Computed values

DFT (r2SCAN) gives orthorhombic YScN2 [Pmmn, #59] a computed energy band gap of 0.46 eV.